Computed values

With r2SCANh, we obtain for SnTi<sub>2</sub>Mn<sub>3</sub>O<sub>12</sub> [No. 35] a calculated bandgap energy of 1.81 eV. With r2SCAN, we obtain for the (101) face of Ni<sub>3</sub>Fe<sub>3</sub>B<sub>2</sub> [No. 4] a WF of 4.56 eV. Calculations on the (001) face of NdYO<sub>4</sub> [No. 8] with r2SCAN yield a γ<sub>surf</sub> of 1.01 J/m^2. With r2SCAN+U, we obtain for MnMg<sub>4</sub>O<sub>5</sub> [No. 87] an average volume per atom of 9.7 Å³/atom. Calculations on ordered BSe<sub>0.5</sub>S<sub>0.5</sub> [No. 164] with r2SCAN+D4 yield a net magnetic moment μ of 0.00 Bohr magnetons per atom. With HSE06, we obtain for zinc-blende MgS (temperature: 300) a highest principal lattice thermal conductivity at 300 K from the Peierls–Boltzmann equation with the HSE06 hybrid functional of 42.34 W m⁻¹ K⁻¹, a Tr(κ<sub>L</sub>)/3 of the isotope-pure crystal at 300 K from the phonon Boltzmann equation with HSE06 of 44.90 W m⁻¹ K⁻¹, a four-phonon scattering fraction for heat-carrying phonons at 300 K (BTE, HSE06) of 11.8 %, a phonon mean free path at which the normalized cumulative κ<sub>L</sub> reaches 0.5 (BTE with HSE06, T = 300 K) of 65.1 nm, a κ<sub>lat</sub> (a axis, 300 K, HSE06 BTE) of 42.34 W m⁻¹ K⁻¹ and a κ<sub>L</sub> along b at 300 K (BTE, HSE06) of 42.34 W m⁻¹ K⁻¹. Calculations on Ca<sub>6</sub>N<sub>2</sub>Te<sub>3</sub> [No. 167] with r2SCAN+rVV10 yield a net magnetic moment μ of 0.00 Bohr magnetons per atom. With r2SCAN with spin-orbit coupling, we obtain for BiCO<sub>3</sub> [No. 160] an overall weight of one spin axis in the CB-edge spin texture with the r2SCAN meta-GGA of 55 % and a valence-band-edge valley splitting calculated with r²SCAN of 47 meV. With DD-RSH-CAM with spin-orbit coupling, we obtain for WScN<sub>3</sub> [No. 161] a calculated bandgap energy of 2.28 eV. With r2SCAN, we obtain for NiCoTaHfSi<sub>2</sub> [No. 160] a modulus of rigidity (G) of 110 GPa and a modulus of elasticity of 277 GPa. With perturbation theory for the dielectric response (r2SCAN), we obtain for BaSbO3 [R-3] an ε<sub>∞</sub> (polaron model input) of 6.02. Calculations on CuAu2TaTe4 [P-42c] with AMSET without the carriers' screening of phonons (r2SCAN's bands fitted to HSE06's, with spin-orbit coupling) yield an electron mobility at 600 K (AMSET) of 18 cm² V⁻¹ s⁻¹, an AMSET power factor at 600 K and optimal electron doping of 11.2 μW/(cm K²), an n-type Seebeck coefficient S (10¹⁹ cm⁻³, 600 K, AMSET) of -441 μV K⁻¹, a peak n-type ZT at 600 K with an assumed lattice thermal conductivity of 0.50, an AMSET electron mobility along the second-best axis at 600 K of 21 cm² V⁻¹ s⁻¹ and a 1/τ<sub>POP</sub> (electrons, pure crystal, 600 K) of 51.0 per ps. With r2SCAN, we obtain for MgSi<sub>3</sub>C<sub>2</sub>N<sub>2</sub> [No. 31] a r2SCAN-calculated ε<sub>inf</sub> of 5.46. With r2SCAN+rVV10, we obtain for the (01-11) surface of PaU3MoRe [P3m1] a γ<sub>surf</sub> of 2.53 J/m^2. Calculations on the (100) face of BiSnRb [No. 20] with r2SCAN yield a γ<sub>surf</sub> of 0.18 J/m^2. With r2SCAN, we obtain for Al<sub>4</sub>Be<sub>16</sub>Rh<sub>3</sub>Ru [No. 6] an average volume per atom of 9.4 Å³/atom. With r2SCAN, we obtain for the (114) surface of TaBO4 [I41/a] a valence band maximum below the vacuum level of 8.96 eV. Calculations on NaPS<sub>2</sub> [No. 9] with r2SCAN+rVV10 yield a ΔH<sub>f</sub> of -0.72 eV per atom. Calculations on Sc<sub>3</sub>TlTe<sub>5</sub> [No. 12] with HSE06 yield a calculated bandgap energy of 1.09 eV. With r2SCAN+rVV10, we obtain for Li<sub>2</sub>GeAs<sub>2</sub> [No. 43] a modulus of rigidity (G) of 25 GPa and a modulus of elasticity of 62 GPa. With HSE06, we obtain for Ta<sub>3</sub>AlS<sub>6</sub> [No. 182] a calculated direct gap E<sub>g</sub>^dir of 1.31 eV, a D<sub>calc</sub> of 7.35 g/cm^3 and an E<sub>compound</sub> − E<sub>competing</sub> phases of -26 meV atom⁻¹. Calculations on ScSiTe3 [R-3] with r2SCAN+rVV10 (remark: with a line 80% as strong at 114 cm⁻¹) yield a phonon frequency ω of the strongest Raman-active mode with ω > 50 cm⁻¹ of 146 cm⁻¹. Calculations on PbBrCl [No. 62] with DD-r2SCANH with spin-orbit coupling yield a calculated bandgap energy of 4.33 eV. Calculations on Co<sub>2</sub>WTiNaAs<sub>3</sub> [No. 156] (temperature: 300) with Boltzmann equation in PET-MAD, on a structure that the potential relaxed and DFT didn't yield a mean phonon thermal conductivity κ<sub>ph</sub> at 300 K from the Peierls-Boltzmann equation with a learned interatomic potential of 6.96 W m⁻¹ K⁻¹, a MLIP-BTE lattice thermal conductivity κ<sub>L</sub> in the best-conducting direction at 300 K of 9.88 W m⁻¹ K⁻¹, a phonon thermal conductivity κ<sub>ph</sub> in the direction where it is lowest, from the Boltzmann equation with an ML potential at 300 K of 1.13 W m⁻¹ K⁻¹, a ratio of maximum to minimum directional lattice thermal conductivity at 300 K from the Boltzmann transport equation with a machine learning interatomic potential of 8.76, a MLIP-BTE average κ<sub>lat</sub> at 300 K with no isotope scattering of 7.00 W m⁻¹ K⁻¹ and a mean relative phonon linewidth at 300 K (BTE, machine-learning potential) of 0.94 %. Calculations on the (110) face of TaGaZn<sub>2</sub>N<sub>4</sub> [No. 82] with r2SCAN (remark: may be polar) yield a γ<sub>surf</sub> of 2.11 J/m^2. Calculations on OsW<sub>2</sub>N [No. 194] with r2SCAN yield a resistivity scaling figure of merit ρ<sub>0</sub> × λ of 17.1 10⁻¹⁶ Ω m², a product of bulk resistivity and mean free path along the most favourable axis of 13.0 10⁻¹⁶ Ω m², a resistivity–mean free path product along the least favorable axis of 46.4 10⁻¹⁶ Ω m² and a current spin polarization P (majority minus minority) of 0.00 %. Calculations on Al<sub>3</sub>HgNi<sub>2</sub> [No. 166] with r2SCAN, quasi-harmonic to first order yield a r²SCAN orientation-averaged coefficient of linear thermal expansion at 300 K of 11.7 ppm/K, a mean α<sub>L</sub> (r²SCAN, 300–1000 K) of 12.6 ppm/K, an average Grüneisen parameter at 300 K (r2SCAN) of 1.59 and a r2SCAN thermal pressure coefficient at 300 K of 3.91 MPa/K. Calculations on Bi3Fe5O12 [R3c] with r2SCAN+U yield a net magnetic moment μ of 0.00 Bohr magnetons per atom. With r2SCAN+rVV10, we obtain for the (01-12) face of In<sub>2</sub>KSb<sub>2</sub> [No. 166] a γ<sub>surf</sub> of 0.26 J/m^2. With r2SCANh, we obtain for SrCuO2 [Cmcm] a ΔH<sub>f</sub> of -1.96 eV per atom. With r2SCAN, we obtain for the (331) face of AlNi<sub>2</sub>Li [No. 225] a γ<sub>surf</sub> of 1.73 J/m^2. With r2SCAN, we obtain for Nb<sub>2</sub>SnO<sub>6</sub> [No. 25] a ΔH<sub>f</sub> of -2.52 eV per atom.